Q: What does r²SCAN give for a Ga atom (bonded to 4 O; to 6 O without the defect; 2.35 Å from the defect) at an O vacancy holding one H (charge +1; as H on metal; the missing O was bonded to 3 In and 1 Ga; nearest metals In at 1.9 Å, In at 2.1 Å, Ga at 2.4 Å, In at 2.4 Å and Ga at 3.3 Å) in amorphous form of InGaZnO4 (remark: such values missed their lab check; a learned potential made the glass; includes a lasting rearrangement of the glass)?
A: The nuclear quadrupole coupling constant C_Q of ⁷¹Ga is -15.9 MHz and the electric field gradient asymmetry parameter is 0.73.